Computed values

## monoclinic C₁₀H₁₀Br₂O₂ (space group Cc)
HSE06 results
calculated minimum vertical gap between the valence and conduction bands: 2.68 eV
calculated band gap including spin-orbit coupling: 2.67 eV

## monoclinic SrIrF₆·2H₂O (space group P2₁/c)
HSE06 results
calculated minimum vertical gap between the valence and conduction bands: 2.20 eV

## cubic RuCd₂H₆ (space group Fm3̄m)
r²SCAN results
calculated minimum vertical gap between the valence and conduction bands: 3.29 eV

## monoclinic Rb₂YPuS₄ (space group P2/m)
HSE06 results
calculated minimum vertical gap between the valence and conduction bands: 2.07 eV

## C34H30N4O2 (space group P-1)
HSE06 results
calculated minimum vertical gap between the valence and conduction bands: 4.48 eV
calculated band gap including spin-orbit coupling: 4.42 eV

## fergusonite erbium orthoniobate
HSE06 results
remark: 4f levels left out
calculated minimum vertical gap between the valence and conduction bands: 5.39 eV

## triclinic C₁₄H₁₆N₄S₂Si (space group P1̄)
HSE06 results
calculated minimum vertical gap between the valence and conduction bands: 3.48 eV
calculated band gap including spin-orbit coupling: 3.38 eV

## SrHfS3 (space group Pmc21)
r²SCAN results
calculated minimum vertical gap between the valence and conduction bands: 1.24 eV
calculated band gap including spin-orbit coupling: 1.11 eV

## monoclinic C₃H₄BrCdN₃S (space group P2₁/c)
HSE06 results
calculated minimum vertical gap between the valence and conduction bands: 4.50 eV
calculated band gap including spin-orbit coupling: 4.50 eV

## orthorhombic Na₂Al₂Si₃O₁₀·2H₂O (space group Fdd2)
HSE06 results
calculated minimum vertical gap between the valence and conduction bands: 6.41 eV
calculated band gap including spin-orbit coupling: 6.41 eV

## Sr2CrSbO6 (space group Fm-3m)
HSE06 results
calculated minimum vertical gap between the valence and conduction bands: 3.19 eV
calculated band gap including spin-orbit coupling: 3.19 eV

## rhombohedral ordered PbTe₀.₈S₀.₂ (space group R3̄m)
HSE06 results
calculated minimum vertical gap between the valence and conduction bands: 1.02 eV
calculated band gap including spin-orbit coupling: 0.15 eV
calculated smallest same-k valence-to-conduction gap with SOC: 0.15 eV